First-principles data

* isolated Mo adatom on Cu(100) whose top layer contains In at a fraction of 1/4: RPBE (remark: the same calculation in r2SCAN+rVV10 missed its lab check on metal adatoms; the adatom is metastable, as it's lower once it enters or rearranges the surface; the adatom is partly embedded, or the surface buckles under it; functionals disagree on its spin; the added element's arrangement is assumed) adatom binding energy relative to the free atom (negative = bound) -2.079 eV